DFT results

Ti3V4Mo2 (C2/m) by r2SCAN meta-GGA → single-crystal elastic constant C44 42.4 GPa, single-crystal elastic constant C55 56.5 GPa, single-crystal elastic constant C66 56.1 GPa, single-crystal elastic constant C15 12.1 GPa, single-crystal elastic constant C25 8.5 GPa, single-crystal elastic constant C35 -13.1 GPa
Ru2Ir (Cmcm) by r2SCAN meta-GGA → R(450 nm) 73 %, R(550 nm) 69 %, R(633 nm) 65 %, R(650 nm) 64 %